Simulation summary

slab model of the tetragonal HfO2 (101) surface (P42/nmc, free-standing, 6 cation layers), both faces clean, 1 O vacancy and 2 substitutional Lu (Hf site, mid-film) per 45 Å² cell, (hkl) in the 3.6 × 3.6 × 5.2 Å setting by r²SCAN on r²SCAN+rVV10 geometries (remark: not checked against measurements; includes the doped film's leaving its phase) -> solution energy (taking up bixbyite Lu2O3 and giving off monoclinic HfO2) -0.510 eV per Lu, magnitude of the change on doping in the vacuum-level step 0.23 eV